Calculated properties

* ZrTa2Si6 (C222): LAK DOS near E_F (about ±0.2 eV) 0.205 states/eV per atom